Simulation summary

With DFT (r2SCAN), we obtain for Ni2SiTe [R3m] a shear modulus G of 38 GPa and a Young's modulus of 98 GPa.